* substitutional Al on the Si site with added H near the SiO2/4H-SiC{0001} interface, 5.9 Å inside 4H-SiC from interface 1, SiO2/4H-SiC on the (0001) Si face: r2SCAN (remark: one site in one model; shallow levels aren't counted) q (stable for all E_F in the 4H-SiC gap) 0.00 e